[OFR2] FeAl5 intermetallic (Pmma, No. 51), (001)-oriented surface, 13.9 Å thick (remark: doubtful: it includes the strain energy of another functional's geometry): surface energy γ = 1.3 J/m^2
[HSE06] HfGeO4 (I41/a), Cu substituting for Ge, 1 in 4: energy of substitution = 7.2 eV
[r2SCAN] Sn3AsTe2, (110) film, about 12 Å thick (on the ordered crystal's own axes), with Ti for the outermost Sn: WF = 4.1 eV
[HSE06] lutetium scandium oxide LuScO3 (Pnma, No. 62), (100)-oriented surface, 8.4 Å thick: average nearest-neighbor distance ⟨dNN⟩ = 2.053 Å, distance between the top and bottom atomic planes of the slab = 7.229 Å, separation of the closest pair of atoms = 1.969 Å